{"compound": "K2NaAlAs2", "space_group": "Ibam", "method": "r²SCAN+rVV10", "Pugh's ratio B/G": 1.60, "speed of longitudinal sound waves [km s⁻¹]": 4.13, "transverse wave speed c_T [km s⁻¹]": 2.41, "average sound velocity [km s⁻¹]": 2.68, "Θ_D [K]": 267, "minimum lattice thermal conductivity [W/(m K)]": 0.56}
{"compound": "ordered CrAs0.5P0.5", "space_group": "Pmmn, No. 59", "method": "r2SCAN meta-GGA", "remark": "metallic, and in good metals electrons carry most of the heat", "Pugh's ratio B/G": 1.60, "speed of longitudinal sound waves [km s⁻¹]": 5.89, "transverse wave speed c_T [km s⁻¹]": 3.44, "average sound velocity [km s⁻¹]": 3.81, "Θ_D [K]": 455, "minimum lattice thermal conductivity [W/(m K)]": 1.1}
{"compound": "WOI3", "space_group": "P42/mnm, No. 136", "method": "r²SCAN+U+rVV10", "Pugh's ratio B/G": 1.51, "speed of longitudinal sound waves [km s⁻¹]": 2.96, "transverse wave speed c_T [km s⁻¹]": 1.76, "average sound velocity [km s⁻¹]": 1.95, "Θ_D [K]": 185, "minimum lattice thermal conductivity [W/(m K)]": 0.37}
{"compound": "Tb4Co2C3", "space_group": "P2/m", "method": "r2SCAN meta-GGA", "remark": "metallic, and in good metals electrons carry most of the heat", "Pugh's ratio B/G": 2.05, "speed of longitudinal sound waves [km s⁻¹]": 4.41, "transverse wave speed c_T [km s⁻¹]": 2.40, "average sound velocity [km s⁻¹]": 2.67, "Θ_D [K]": 305, "minimum lattice thermal conductivity [W/(m K)]": 0.75}